crystal & symmetry & theory & shortest Se nearest-neighbour distance [Å] & longest Se–neighbour distance in the first coordination sphere [Å] \\
\hline
MoSSe & Cm & PBE+D3(BJ) & 2.514 & 2.531 \\